We ran r²SCAN on an O atom (neighbours Ga at 1.86 Å (which has 4 O), Zn at 1.99 Å (4 O), Zn at 1.99 Å (4 O), In at 2.24 Å (6 O)) in non-crystalline In–Ga–Zn oxide with [In]:[Ga]:[Zn] = 5:1:6 (sample 3, generated by quenching, no defect introduced) (remark: not checked against measurements; a learned potential made the glass) and found that its initial-state contribution to the O 1s binding energy shift from the average over O atoms in the defect-free film is 0.14 eV.
When an O atom (bonded to 1 Ga and 2 Zn; to 1 In, 1 Ga and 1 Zn without the defect; 3.63 Å from the defect) at interstitial H (charge -1; as a hydroxyl; nearest metals Zn at 2.5 Å, Ga at 2.8 Å, In at 2.9 Å, Zn at 3.0 Å and Ga at 3.1 Å) in melt-quenched amorphous InGaZnO4 (quench rate 270 K/ps) is calculated with r²SCAN (remark: not checked against measurements; a learned potential made the glass; metals trap two of the electrons, and in HSE06 such forms are almost never as stable as charge +1; includes a lasting rearrangement of the glass; without the cell's charged background, about 0.2 eV higher per unit of positive charge; with the core hole its sign may differ), the initial-state contribution to the O 1s binding energy shift from the average over O atoms in the defect-free film is -0.82 eV and the initial-state O 1s core-level binding energy shift relative to the same atom in the defect-free structure is -0.88 eV.